Calculated properties

* Ir(111) (clean surface), surface Ir atom (bonded to H and 9 Ir, and to C and B of the adsorbate; 0.1 Å above the adsorbate-free surface's top heavy atom) beside reacted BMe3 (split into C2H6B (on Ir) and CH3 (on Ir)), surface coverage 0.98 nm⁻²: r²SCAN on r²SCAN+rVV10 geometries (remark: other products may be lower) Q_Bader of Ir (ground state) 0.07 e, atoms-in-molecules (AIM) charge on Ir with the core vacancy present and its charge counted -0.08 e